Calculated properties

Compound	Case	Method	Remark	F 1s core-level shift (CLS) from the line of F bound to W in gas-phase WF6 [eV]
pristine β-Si3N4(10-10)	F atom (in F4W; bonded to W; one of 4 alike) of reacted WF6 (split into F4W (on N) and 2 × F (on Si)), 0.76 nm⁻² coverage	HSE06 ΔSCF on r2SCAN+rVV10 geometries	not checked against measurements; other products may be lower; less sure, as electrons probably drifted into a level that the hole pulls down	-2.69